Q: What does LDA against the same mixture relaxed again give for ScAgSn2 (P4/mmm) (compare: mixture)?
A: The energy in LDA above the mixture of its competing phases is 1 meV per atom.

Task: estimate the LDA against the same mixture result for K2Ni12As7 (P-6) (compare: mixture).
Answer: energy in LDA above the mixture of its competing phases 64 meV per atom

Q: What does LDA against the same mixture relaxed again give for Sc3SeS2 (Immm) (compare: mixture)?
A: The energy in LDA above the mixture of its competing phases is 61 meV per atom.

Q: What does LDA against the same mixture relaxed again give for Fe7InN2 (Fm-3m) (compare: mixture)?
A: The energy in LDA above the mixture of its competing phases is 33 meV per atom.

Task: estimate the LDA against the same mixture relaxed again result for Rb2Mn3Te4 (Ibam) (compare: mixture).
Answer: energy in LDA above the mixture of its competing phases -21 meV per atom

Task: estimate the LDA against the same mixture relaxed again result for CdInAsS (R3m) (compare: mixture).
Answer: energy in LDA above the mixture of its competing phases 22 meV per atom

Q: What does LDA against the same mixture relaxed again give for Co5Ni3Al18 (Cm) (compare: mixture)?
A: The energy in LDA above the mixture of its competing phases is 2 meV per atom.